{"compound": "SnHgCuNaSe4", "space_group": "I-4", "system": "(110) biaxial strain, ε = -1.2%", "method": "r²SCAN", "volume per atom [Å3/atom]": 27.1}
{"compound": "ordered Sn0.5Ge2.5N4", "space_group": "F-43m", "system": "(001) biaxial strain, ε = -1.6%", "method": "r2SCAN+SOC", "calculated energy band gap [eV]": 2.33}
{"compound": "CoTiSi", "space_group": "P-62m", "method": "r²SCAN", "average DOS within approximately ±0.2 eV of the Fermi level [states/eV per atom]": 0.647}
{"compound": "Al2In2P3As", "space_group": "P-4m2", "method": "LDA", "formation energy from the elements [eV/atom]": -0.40}
{"compound": "Hf4RhZn", "space_group": "P4/mmm", "system": "+2% biaxial strain in the (001) plane", "method": "TM", "average DOS within approximately ±0.2 eV of the Fermi level [states/eV per atom]": 0.621, "E_strain [meV/atom]": 8.728, "average in-plane stress (σxx + σyy)/2 (tensile > 0) [GPa]": 3.929}
{"compound": "CuRh5", "space_group": "P4/mmm", "system": "under an applied pressure of 12 GPa", "method": "PET-OMat-S (machine-learned potential)", "lowest ω_opt(Γ) (< 0 if imaginary) [1/cm]": 99.26}
{"compound": "MgCd4S5", "space_group": "I-4", "method": "evGW0@PBEsol", "calculated energy band gap [eV]": 2.51}
{"compound": "V2Cr3", "space_group": "I4/mmm", "system": "-0.5% biaxial strain in the (110) plane", "method": "GGA-PBEsol", "average DOS within approximately ±0.2 eV of the Fermi level [states/eV per atom]": 0.632, "E_strain [meV/atom]": 0.701, "average in-plane stress (σxx + σyy)/2 (tensile > 0) [GPa]": -1.845}
{"compound": "AlBNP", "space_group": "Pmc2_1", "system": "(100) biaxial strain, ε = +3%", "method": "evGW0@r2SCAN", "remark": "doubtful: the pseudopotential, basis or grid may have caused an error", "calculated energy band gap [eV]": 1.64}
{"compound": "NaK3S4O10", "space_group": "Pm", "method": "r2SCAN+D3(BJ)", "lowest ω_opt(Γ) (< 0 if imaginary) [1/cm]": -47.58, "mean electronic dielectric constant ε∞": 2.490, "orientationally averaged refractive index in the long-wavelength limit": 1.578}
{"compound": "CdAs2", "space_group": "I4_122", "method": "HSE06@PBE", "calculated direct gap Eg,dir [eV]": 1.404}
{"compound": "ScI3", "space_group": "R-3", "system": "+3% biaxial strain in the (0001) plane, other dimensions held", "method": "r2SCAN+D3(BJ)", "lowest ω_opt(Γ) (< 0 if imaginary) [1/cm]": 41.42}
{"compound": "AlY3Mg2", "space_group": "P-3m1", "method": "r2SCAN-L", "formation energy from the elements [eV/atom]": -0.25}
{"compound": "Zn3Cd2In2S8", "space_group": "F222", "system": "-1.2% biaxial strain in the (001) plane", "method": "HSE", "lowest ω_opt(Γ) (< 0 if imaginary) [1/cm]": 42.83}
{"compound": "Pb2Ca6NF", "space_group": "Fm-3m", "method": "SevenNet-0 (machine-learned potential)", "Hill-averaged shear modulus GH [GPa]": 9.99, "polycrystalline Young's modulus (Hill) [GPa]": 27.42, "second-order elastic constant C11 [GPa]": 40.10, "second-order elastic constant C12 [GPa]": 33.59, "second-order elastic constant C44 [GPa]": 20.21, "Voigt-Reuss-Hill Poisson ratio ν_VRH": 0.372}
{"compound": "ordered HfSi0.75Ge0.25", "space_group": "Pmm2", "method": "optB88-vdW", "average DOS within approximately ±0.2 eV of the Fermi level [states/eV per atom]": 0.345}